Computed values

Calculations on the (F(C)–Sc(Si)) defect complex in 4H-silicon carbide (4H polytype, charge -1, spin 1/2, on the hexagonal site of Si and the quasi-cubic site of C, about Cs symmetry, nucleus: Si with 4 C at 1.84 to 1.89 Å, 5.16 Å from the atom with the most spin, mean of 2 alike) with HSE06 (remark: the isotropic part lacks core polarization) yield a weakest principal silicon-29 hyperfine coupling of -7.84 MHz, a middle principal silicon-29 HFC value by magnitude of -8.01 MHz and a silicon-29 hyperfine interaction along the principal axis of strongest coupling of -10.9 MHz. With HSE06, we obtain for Ga on Si's site next to interstitial Cr in diamond cubic Si (Fd-3m) (charge 0, spin 5/2, about C3v symmetry, nucleus: Si with 3 Si at 2.34 to 2.39 Å, 1 Ga at 2.47 Å and 1 Cr at 2.74 Å, 2.74 Å from the atom with the most spin, mean of 3 alike) (remark: the isotropic part lacks core polarization) a weakest principal silicon-29 hyperfine coupling of -2.01 MHz, a middle principal silicon-29 HFC value by magnitude of 2.31 MHz and a silicon-29 hyperfine interaction along the principal axis of strongest coupling of 2.84 MHz.